First-principles data

We ran DFT (PBEsol) on a (01-12)-oriented surface of Sc3WRe5 in R-3m, #166 and found that its surface energy is 2.91 J/m². We ran r2SCAN meta-GGA on SmPt3Ge in P4mm, #99 and found that its bulk modulus is 116 GPa. We ran r2SCAN meta-GGA on Li23Zr12N23 in R3, #146 and found that its net moment is 0.00 μB per atom. When Nb3Se2S4 in P42/n, #86 is calculated with r2SCAN meta-GGA, the volume is 21.5 Å³ per atom.